First-principles data

According to RPBE//r²SCAN+rVV10, the etch step (*O)2TiF2 + HCl(g) → (*O)TiClF2 + *OH (HCl breaking the Ti-O back bond; once the site has reacted with 1 HF; Ti in place of the reacting Si atom; the site also has a dative bond to *OH) on low-cristobalite SiO₂(101) carrying 4.9 single silanol (≡Si–OH) sites per nm² (1.63 nm² surface cell) (remark: r2SCAN+rVV10 missed its lab check on barriers) has a reverse barrier of 0.46 eV.